With r²SCAN, we obtain for CuNiV [P-6m2, no. 187] a formation energy of 0.05 eV/atom.
With HSE, we obtain for AuBa2InO4 [P4/mmm, no. 123] an extinction coefficient at 589 nm of 0.000.
Calculations on Ca3O8Sr [P2, no. 3] with HSE yield a volume of 13.3 Å³/atom.
With r²SCAN, we obtain for As2Hg [Pna21, no. 33] a highest zone-centre vibration of the computed cell of 259.8 cm⁻¹.
With GGA-PBEsol, we obtain for AlInLa2O6 [R-3, no. 148] a volume of 12.3 Å³/atom.
With GGA-PBEsol, we obtain for CoO3V [R-3, no. 148] (remark: doubtful) a volume of 9.3 Å³/atom.
With HSE, we obtain for GaAl3P3Sb [P3m1] (remark: without LO-TO splitting) a highest zone-center phonon of 459 cm-1.
Calculations on BeS5Zn4 [I-4m2, no. 119] (biaxially strained by -1.2% in the (001) plane) with HSE yield a volume of 18.5 Å³/atom.
With rev-vdW-DF2, we obtain for LaNRh2Si2 [I4/mmm, no. 139] (biaxially strained by +1.5% in the (100) plane) a density of states within about 0.2 eV of the Fermi level of 0.387 states/eV per atom.
Calculations on Bi2In2Se5 [P-3m1, no. 164] (ε_biax = -4.5% in the (0001) plane, all other strains zero) with rVV10 (remark: without LO-TO splitting) yield a highest zone-center phonon of 181 cm-1.
With r²SCAN, we obtain for PbSc2 [P63/mmc, no. 194] a density of states within about 0.4 eV of the Fermi level of 1.261 states/eV per atom.
Calculations on InSiTe4TlZn [I222, no. 23] (uniaxial [100] strain of +1%) with GGA-PBEsol yield a volume of 28.7 Å³/atom.
Calculations on C4SiTaTi2 [P3m1, no. 156] (under 4.5 GPa) with r²SCAN yield a lattice constant a of 3.306 Å, a lattice constant c of 10.41 Å, a density of 5.944 g/cm³, a mean distance to the nearest neighbour of 1.964 Å and a mean distance from the Ti site to its 4 nearest neighbours of 2.020 Å.
Calculations on HgO2Rb2 [I4/mmm, no. 139] (biaxially strained by -3% in the (110) plane) with HSE06@PBE yield a calculated band gap of 3.59 eV.
With HSE, we obtain for P2ScTi [I41/amd, no. 141] (remark: doubtful: it includes the strain energy of another functional's geometry) a formation energy of -1.42 eV/atom.
With GGA-PBEsol, we obtain for GeSi7C2 [R3m] (-3% biaxial strain in the (0001) plane) a lattice constant a of 3.437 Å, a lattice constant c of 45.55 Å, a density of 3.135 g/cm³, a mean distance to the nearest neighbour of 2.106 Å, a shortest distance from Si to its first shell of neighbours of 1.891 Å and a longest distance from Si to its first shell of neighbours of 2.345 Å.